Calculated properties

ωB97M-V/SMD//B3LYP-D4 with 12 explicit outer waters run on the aqueous equilibrium [Ni(OH)(H2O)5]⁺ ⇌ [Ni(OH)2(H2O)4] + H⁺ (remark: this method missed its lab check; the method's mean absolute error on like measurements is 1.6 log units) finished: pKa at 25 °C = 10.7, standard Gibbs energy of reaction at 25 °C = 61.2 kJ/mol
ωB97M-V/C-PCM//B3LYP-D4 with no outer waters and a literature proton hydration energy run on ionization of [Pt(NH3)(H2O)3]²⁺ in water to H⁺ and the conjugate base [Pt(NH3)(OH)(H2O)2]⁺ (remark: the same calculation in ωB97M-V/SMD missed its lab check) finished: pKa at 25 °C = -5.5
PBE0-D3(BJ)/SMD//B3LYP-D4 with 12 explicit outer waters run on reaction [Ru(C6H5N3)(H2O)5]³⁺ ⇌ [Ru(C6H5N3)(OH)(H2O)4]²⁺ + H⁺ in aqueous solution, ligand, in any protonation state: benzotriazole (remark: the same calculation in ωB97M-V/SMD missed its lab check; the method's mean absolute error on like measurements is 2.2 log units; a structure keeps a stray imaginary mode) finished: pKa at 25 °C = -2.7
ωB97M-V/SMD//B3LYP-D4 with 12 explicit outer waters run on acid dissociation equilibrium C5H9NO4 ⇌ H⁺ + C5H8NO4⁻ in aqueous solution, ligand, in any protonation state: L-glutamate (remark: the method's mean absolute error on like measurements is 1.1 log units) finished: pKa at 25 °C = 3.8, standard Gibbs energy of reaction at 25 °C = 21.5 kJ/mol
ωB97M-V/SMD//B3LYP-D4 with 12 explicit outer waters run on aqueous deprotonation with ligand loss [Cr(OH)(H2O)4]⁺ → [Cr(OH)2(H2O)2] + H2O + H⁺ (remark: this method missed its lab check; the method's mean absolute error on like measurements is 1.6 log units) finished: pKa at 25 °C = 7.9, standard Gibbs energy of reaction at 25 °C = 45.2 kJ/mol
ωB97M-V/SMD//B3LYP-D4 with no outer waters and a literature proton hydration energy run on the aqueous equilibrium [Ca(H2PO4)(H2O)7]⁺ ⇌ [Ca(HPO4)(H2O)7] + H⁺, ligand, in any protonation state: phosphate (remark: this method missed its lab check; the method's mean absolute error on like measurements is 4.1 log units) finished: pKa at 25 °C = 5.2, standard Gibbs energy of reaction at 25 °C = 29.6 kJ/mol
r2SCAN-D4/SMD//B3LYP-D4 with 12 explicit outer waters run on aqueous equilibrium [Bi(NH3)2(H2O)6]³⁺ ⇌ [Bi(NH3)2(OH)(H2O)3]²⁺ + 2 H2O + H⁺ (remark: the same calculation in ωB97M-V/SMD missed its lab check; the method's mean absolute error on like measurements is 2.6 log units) finished: pKa at 25 °C = 0.8
ωB97M-V/SMD//B3LYP-D4 with 12 explicit outer waters run on deprotonation of [AlF3(H2O)3] in water to give [AlF3(OH)(H2O)]⁻, H2O and H⁺ (remark: this method missed its lab check; the method's mean absolute error on like measurements is 1.6 log units) finished: pKa at 25 °C = 8.7, standard Gibbs energy of reaction at 25 °C = 49.7 kJ/mol
r2SCAN-D4/SMD//B3LYP-D4 with 12 explicit outer waters run on aqueous equilibrium [YF4(H2O)3]⁻ ⇌ [YF4(OH)(H2O)]²⁻ + H2O + H⁺ (remark: the same calculation in ωB97M-V/SMD missed its lab check; the method's mean absolute error on like measurements is 2.6 log units) finished: pKa at 25 °C = 9.1
ωB97M-V/SMD//B3LYP-D4 with 12 explicit outer waters plus a DLPNO-CCSD(T) correction found without them run on the aqueous equilibrium [Ga(C6H4O2)(H2O)4]⁺ ⇌ [Ga(C6H4O2)(OH)(H2O)3] + H⁺, ligand, in any protonation state: catecholate (remark: the same calculation in ωB97M-V/SMD missed its lab check; the method's mean absolute error on like measurements is 1.9 log units) finished: pKa at 25 °C = 5.5
r2SCAN-D4/SMD//B3LYP-D4 with no outer waters and a literature proton hydration energy run on aqueous equilibrium [Zr(H2O)8]⁴⁺ ⇌ [Zr(OH)(H2O)6]³⁺ + H2O + H⁺ (remark: the same calculation in ωB97M-V/SMD missed its lab check; the method's mean absolute error on like measurements is 4.0 log units) finished: pKa at 25 °C = -6.2
ωB97M-V/SMD//B3LYP-D4 with no outer waters and a literature proton hydration energy run on acid ionization [CrO2Cl(OH)](aq) ⇌ H⁺(aq) + [CrO3Cl]⁻(aq) (remark: this method missed its lab check; the method's mean absolute error on like measurements is 4.1 log units) finished: pKa at 25 °C = -9.8, standard Gibbs energy of reaction at 25 °C = -56.1 kJ/mol
ωB97M-V/SMD//B3LYP-D4 with no outer waters and a literature proton hydration energy run on ionization equilibrium [WO2(C2H3O2)(OH)2(H2O)]⁻ ⇌ H⁺ + [WO2(C2H3O2)(OH)3]²⁻ in water, ligand, in any protonation state: acetate (remark: this method missed its lab check; the method's mean absolute error on like measurements is 4.1 log units) finished: pKa at 25 °C = 10.2, standard Gibbs energy of reaction at 25 °C = 58.1 kJ/mol
ωB97M-V/SMD//B3LYP-D4 with no outer waters and a literature proton hydration energy run on the aqueous equilibrium [WO2Cl(OH)2(H2O)]⁻ ⇌ [WO2Cl(OH)3]²⁻ + H⁺ (remark: this method missed its lab check; the method's mean absolute error on like measurements is 4.1 log units) finished: pKa at 25 °C = 9.4, standard Gibbs energy of reaction at 25 °C = 53.4 kJ/mol
ωB97M-V/SMD//B3LYP-D4 with no outer waters and a literature proton hydration energy run on the aqueous equilibrium [VO2F2]⁻ + H2O ⇌ [VO2F2(OH)]²⁻ + H⁺ (remark: this method missed its lab check; the method's mean absolute error on like measurements is 4.1 log units) finished: pKa at 25 °C = 15.1, standard Gibbs energy of reaction at 25 °C = 86.0 kJ/mol
ωB97M-V/SMD//B3LYP-D4 with 12 explicit outer waters run on acid dissociation equilibrium HNO2 ⇌ H⁺ + NO2⁻ in aqueous solution, ligand, in any protonation state: nitrite (remark: the method's mean absolute error on like measurements is 1.1 log units) finished: pKa at 25 °C = 1.8, standard Gibbs energy of reaction at 25 °C = 10.3 kJ/mol